| formula | space group | case | functional | result |
|---|---|---|---|---|
| hexagonal Ga2CoTi6 | P-62m | - | HSE06 hybrid DFT | density of states within about 0.2 eV of the Fermi energy 0.811 states/eV per atom |
| tetragonal ordered Mg0.2Cd0.8O | I4/m | - | r2SCAN meta-GGA | formation enthalpy -1.6 eV per atom |
| rutile WO2 | P42/mnm | +1% biaxial strain in the (100) plane, other dimensions held | DFT (PBEsol) | density of states within about 0.2 eV of the Fermi energy 0.307 states/eV per atom; strain energy per atom 4.135 meV atom⁻¹; mean biaxial stress (tension positive) 6.379 GPa |
| rhombohedral Zn2Co3Nb2 | R-3m | NM calculation | DFT (PBEsol) | reflectivity R(λ = 589 nm) 51.88 %; optical constant n at 589 nm 4.000; k (589 nm) 2.873; optical constant n at 193 nm 1.090; k (193 nm) 2.419 |
| cubic NbSi | F-43m | - | DFT (PBEsol) | volume per atom 23 Å³/atom |
| cubic Pb2TiCaO6 | F-43m | constrained to the SrTiPb2O6 lattice | DFT-LDA | calculated lowest direct bandgap 1.987 eV |
| tetragonal GaRu8 | I4/mmm | - | PET-OMat-S (machine-learned potential) | elastic constant C44 166.1 GPa; ν_VRH 0.285; vL (polycrystal) 6.044 km/s; vt (polycrystal) 3.312 km/s; ΘD (elastic) 456.7 K |
| tetragonal MnCdGe | P4/nmm | - | HSE06 hybrid DFT | magnetic moment per atom 0.0 Bohr magnetons per atom |